First-principles data

compound & space group & method & density [g/cm³] & mean distance to the nearest neighbour [Å] & lattice constant a [Å] & lattice constant b [Å] & lattice constant c [Å] & mean distance from the Mo site to its 8 nearest neighbours [Å] \\
\hline
intermetallic TaMoW₈ & P1̄ & DFT (r2SCAN) & 18.08 & 2.736 & 5.269 & 5.275 & 6.924 & 2.748 \\